Simulation summary

[HISS] an N dangling bond (backed by two Si) with added F near the interface of Si3N4 on Si(001), 1.4 Å into the amorphous Si3N4 from interface 2 (remark: one site in one model; the site was built around H, so may be tight; a lower structure may be missing; not checked against measurements): binding energy (positive if bound) relative to a free F atom (charge 0 before and after) = 2.60 eV, binding energy (positive if bound) relative to a free F atom (Fermi level at the VBM of Si) = 2.44 eV, binding energy (positive if bound) relative to a free F atom (Fermi level at mid-gap of Si) = 1.74 eV, binding energy (positive if bound) relative to a free F atom (Fermi level at the CBM of Si) = 1.04 eV
[HSE06+D3(BJ)] an S vacancy with added F near the interface of amorphous Al2O3 on monolayer MoS2, 1.5 Å into the monolayer MoS2 from interface 1 (remark: one site in one model; not checked against measurements): binding energy (positive if bound) relative to a free F atom (charge +1 before and after) = 5.42 eV, binding energy (positive if bound) relative to a free F atom (charge 0 before and after) = 4.32 eV, binding energy (positive if bound) relative to a free F atom (Fermi level at the VBM of monolayer MoS2) = 5.42 eV, binding energy (positive if bound) relative to a free F atom (Fermi level at mid-gap of monolayer MoS2) = 4.47 eV, binding energy (positive if bound) relative to a free F atom (Fermi level at the CBM of monolayer MoS2) = 3.67 eV
[HISS] a Ge dangling bond (backed by two Si and one Ge) with added F near the interface of SiO2 on relaxed Si0.5Ge0.5(001), 0.6 Å into the Si0.5Ge0.5 from interface 2 (remark: one site in one model; the site was built around H, so may be tight; a lower structure may be missing; not checked against measurements): binding energy (positive if bound) relative to a free F atom (charge 0 before and after) = 4.67 eV, binding energy (positive if bound) relative to a free F atom (Fermi level at the VBM of Si0.5Ge0.5) = 4.67 eV, binding energy (positive if bound) relative to a free F atom (Fermi level at mid-gap of Si0.5Ge0.5) = 4.67 eV, binding energy (positive if bound) relative to a free F atom (Fermi level at the CBM of Si0.5Ge0.5) = 4.28 eV
[HSE] an N vacancy with added F near the interface of HfO2 on GaN(0001), 1.5 Å into the GaN from interface 1, the Ga face, (0001), of GaN against HfO2 (remark: one site in one model; the defect moves or rebonds away from this site; includes a wider rearrangement of the stack; its depth differs with its charge; not checked against measurements): binding energy (positive if bound) relative to a free F atom (Fermi level at the CBM of GaN) = 3.67 eV
[HISS] near-interface Ge DB (three Ge back bonds) with extra F in GeO2/Ge(001), distance from interface 1 into the Ge: 0.8 Å (remark: one site in one model; the site was built around H, so may be tight; a lower structure may be missing; not checked against measurements): binding energy (positive if bound) relative to a free F atom (charge 0 before and after) = 4.43 eV, binding energy (positive if bound) relative to a free F atom (Fermi level at the VBM of Ge) = 4.43 eV, binding energy (positive if bound) relative to a free F atom (Fermi level at mid-gap of Ge) = 4.28 eV, binding energy (positive if bound) relative to a free F atom (Fermi level at the CBM of Ge) = 3.82 eV
[HSE] C on Si's site with added F near the interface of SiO2 on the polar faces of 4H-SiC, 0.8 Å into the 4H-SiC from interface 1, the Si face, (0001), of 4H-SiC against SiO2 (remark: one site in one model; includes a wider rearrangement of the stack; not checked against measurements): binding energy (positive if bound) relative to a free F atom (Fermi level at the VBM of 4H-SiC) = 5.41 eV
[HSE] C_O + F near the interface of amorphous SiO2 on amorphous InGaZnO4, within non-crystalline InGaZnO4, 1.7 Å from interface no. 1 (remark: one site in one model; includes a wider rearrangement of the stack; an unsure charge correction; its depth differs with its charge; not checked against measurements): binding energy (positive if bound) relative to a free F atom (Fermi level at the VBM of amorphous InGaZnO4) = 1.03 eV, binding energy (positive if bound) relative to a free F atom (Fermi level at mid-gap of amorphous InGaZnO4) = 2.34 eV, binding energy (positive if bound) relative to a free F atom (Fermi level at the CBM of amorphous InGaZnO4) = 3.65 eV
[r²SCAN] Si dangling bond (backed by three Si) with added F near the interface of SiO2 on Si0.75Ge0.25(001) strained to Si, 0.8 angstroms inside the Si0.75Ge0.25 from interface 2 (remark: one site in one model; the site was built around H, so may be tight; a lower structure may be missing; not checked against measurements): binding energy (positive if bound) relative to a free F atom (charge 0 before and after) = 5.66 eV, binding energy (positive if bound) relative to a free F atom (Fermi level at the VBM of Si0.75Ge0.25) = 5.66 eV, binding energy (positive if bound) relative to a free F atom (Fermi level at mid-gap of Si0.75Ge0.25) = 5.66 eV, binding energy (positive if bound) relative to a free F atom (Fermi level at the CBM of Si0.75Ge0.25) = 5.52 eV